First-principles data

[MACE-MPA-0 (machine-learned potential)] CsMg4Sb3 (P4/mmm) (remark: without LO-TO splitting): highest phonon wavenumber at q = 0 (without LO–TO splitting) = 247 cm-1
[HSE] LaNiO₂ (P4/mmm, no. 123), -2.4% biaxial strain parallel to (001), zero out-of-plane strain (remark: doubtful; without LO-TO splitting): highest phonon wavenumber at q = 0 (without LO–TO splitting) = 633 cm-1